With HSE06 on r²SCAN geometries, we obtain for an In atom (neighbours O at 2.04, 2.05, 2.06 and 2.11 Å; nearest metal Zn at 3.11 Å; 4.25 Å from the defect) at an O vacancy (charge +1; the missing O was bonded to 2 In and 1 Ga; nearest metals Ga at 1.3 Å, In at 2.3 Å, In at 3.0 Å, Zn at 3.1 Å and Zn at 3.6 Å) in amorphous InGaZnO4 (cooled at 270 K/ps) (remark: not checked against measurements; a learned potential made the glass; it may ionize in a larger cell; this method's Ga and In couplings were 30 to 70% too small in two measured radicals; the isotropic part lacks core polarization; this form is never the stable one in HSE06) an isotropic ¹¹⁵In hyperfine coupling of 158 MHz, a principal ¹¹⁵In hyperfine value (smallest in size) of 156 MHz, a principal ¹¹⁵In hyperfine value (middle in size) of 157 MHz and a principal ¹¹⁵In hyperfine value (largest in size) of 163 MHz.